DFT results

Q: What does DFT-PBEsol give for InPtMg (F4̄3m, no. 216)?
A: The volume is 20.8 Å³ per atom.